Calculated properties

At the GGA-PBEsol level, a 2D sheet of ordered AlTe0.5Se0.5 shows a computed VBM–CBM gap of 1.48 eV. According to GGA-PBE, MoRu2IrO8 (Pmmm) has a computed VBM–CBM gap of 0.00 eV.